When zinc-blende SiC (3C, F-43m) containing 7.6×10²⁰ Ga atoms/cm³ in place of 1.56% of the C atoms (periodic array of neutral dopants, at the undoped r2SCAN lattice, no spin-orbit coupling) is calculated with TASK on r2SCAN geometries (remark: not checked against measurements), the net magnetic moment per dopant is 1 Bohr magnetons, the μ(Ga) is 0.23 Bohr magnetons and the magnetization on the sites adjacent to Ga is 0.18 Bohr magnetons.
We ran r²SCAN on β-Ga2O3 (C2/m) with Mo on 2.5% of the Ga sites (9.5×10²⁰ cm⁻³) (periodic array of neutral dopants, site beside 6 O, at the undoped r2SCAN lattice, no spin-orbit coupling) (remark: not checked against measurements) and found that its net magnetic moment per dopant is 3 Bohr magnetons, its μ(Mo) is 2.51 Bohr magnetons and its magnetization on the sites adjacent to Mo is 0.12 Bohr magnetons.
We ran TASK on r2SCAN+rVV10 geometries on 2H-WS2 (space group P63/mmc) doped with 2.3×10²¹ cm⁻³ vanadium occupying 12.5% of the tungsten sites (bulk layered crystal, periodic array of neutral dopants, at the undoped r2SCAN+rVV10 lattice, no spin-orbit coupling) (remark: not checked against measurements) and found that its net magnetic moment per dopant is 0.16 Bohr magnetons, its μ(V) is 0.14 Bohr magnetons and its magnetization on the sites adjacent to V is -0.02 Bohr magnetons.
We ran TASK on r2SCAN geometries on InGaZnO4:Ce (R3m, 25% substitution on the In site, [Ce] = 3.1×10²¹ cm⁻³) (crystal with Ga and Zn in separate layers, periodic array of neutral dopants, at the undoped r2SCAN lattice, no spin-orbit coupling) (remark: not checked against measurements; dopant states pin the Fermi level, so the carrier count is an estimate) and found that its net magnetic moment per dopant is 0.81 Bohr magnetons, its μ(Ce) is 0.78 Bohr magnetons and its magnetization on the sites adjacent to Ce is -0.05 Bohr magnetons.
When InGaZnO4:Nb (R3m, 11.1% substitution on the Zn site, [Nb] = 1.4×10²¹ cm⁻³) (crystal with Ga and Zn in separate layers, periodic array of neutral dopants, at the undoped r2SCAN lattice, no spin-orbit coupling) is calculated with LAK on r2SCAN geometries (remark: not checked against measurements), the net magnetic moment per dopant is 1.91 Bohr magnetons, the μ(Nb) is 1.44 Bohr magnetons and the magnetization on the sites adjacent to Nb is 0.07 Bohr magnetons.
We ran r²SCAN on heavily tungsten-doped In2O3 (Ia-3) with 6.25% indium-site substitution (1.9×10²¹ cm⁻³) (periodic array of neutral dopants, site beside 6 O, at the undoped r2SCAN lattice, site symmetry 2, no spin-orbit coupling) (remark: not checked against measurements; another form is close in energy, and other methods may prefer it) and found that its net magnetic moment per dopant is 1.95 Bohr magnetons, its μ(W) is 1.47 Bohr magnetons and its magnetization on the sites adjacent to W is 0.03 Bohr magnetons.